First-principles data

formula & space group & functional & crystallographic density D$_{x}$ [g/cm^3] & signed distance to the hull of all other phases (positive above) [meV/atom] & crystal binding energy relative to isolated atoms [eV/atom] \\
\hline
BeThO$_{3}$ & Pm$\bar{3}$m, cubic & r²SCAN & 9.94 & 395 & 6.96 \\
AgMgBeAlTe$_{4}$ & P3m1, trigonal & r²SCAN+rVV10 & 5.10 & 174 & 3.23 \\